Compound & Symmetry & Functional & net magnetization [μ_B/atom] \\
\hline
cubic Zr₃Co₆Si₂ & #229 & r2SCAN meta-GGA & 0.43 \\
EuYSi4N7 & P63mc & r2SCAN meta-GGA & 0.54 \\
orthorhombic Ra₂UO₄ & #55 & r2SCAN+U & 0.00 \\
monoclinic CaUI₆ & #15 & r2SCAN+rVV10 & 0.25 \\
Ba2CuSn2F14 & C2/c & r2SCAN meta-GGA & 0.05 \\
orthorhombic Rb₂(O₂)(OH) & #69 & r2SCAN meta-GGA & 0.00 \\
CsSn2MoF8 & P-1 & r2SCAN+U & 0.25 \\
tetragonal RbEuBi & #129 & r2SCAN+rVV10 & 2.33 \\
CaCd2IrO6 & P21/c & r2SCAN meta-GGA & 0.00 \\
tetragonal Ba₅P & #123 & r2SCAN meta-GGA & 0.00 \\
SrFeTi(PO4)3 & R3c & r2SCAN+U & 0.00 \\
hexagonal LaMn₂Al₉ & #191 & r2SCAN meta-GGA & 0.00 \\
orthorhombic KAgAmTe₃ & #63 & r2SCAN+rVV10 & 0.00 \\
rhombohedral La₈Ir₃AsTe₄ & #166 & r2SCAN+rVV10 & 0.04 \\
monoclinic Na₂SrUBr₈ & #10 & r2SCAN+U & 0.17 \\
K3Cd4F12 & Im-3 & r2SCAN meta-GGA & 0.00 \\
triclinic CrPS₄ & #2 & r2SCAN+rVV10 & 0.00 \\
orthorhombic Sc₂C & #63 & r2SCAN meta-GGA & 0.06 \\
Na3Cu2SbO6 & C2/m & r2SCAN meta-GGA & 0.00 \\
orthorhombic Ce₂Al₃Ge₄ & #64 & r2SCAN meta-GGA & 0.24 \\
orthorhombic Sc₅NiIn₂ & #55 & r2SCAN meta-GGA & 0.00 \\
triclinic Rb₅Ni₂O₄ & #2 & r2SCAN meta-GGA & 0.27 \\
Y6RhS4 & Cmcm & r2SCAN meta-GGA & 0.04 \\
tetragonal TiCoPt₂ & #139 & r2SCAN meta-GGA & 0.45 \\
rhombohedral Zr₃TaCo₈ & #160 & r2SCAN meta-GGA & 0.76 \\
monoclinic Na₄CrSbO₆ & #5 & r2SCAN+U & 0.00 \\
trigonal Ba₃NpTi₂O₉ & #164 & r2SCAN meta-GGA & 0.00 \\
monoclinic CuMgAs₂O₇ & #14 & r2SCAN+U & 0.00 \\
monoclinic Ti₈Bi₂Te & #12 & r2SCAN meta-GGA & 0.17 \\
NiTa4Te4 & Pbam & r2SCAN+rVV10 & 0.05 \\
orthorhombic Y₆Rh₂Ag & #71 & r2SCAN meta-GGA & 0.08 \\
tetragonal ZnFeI₄ & #82 & r2SCAN+U+rVV10 & 0.00 \\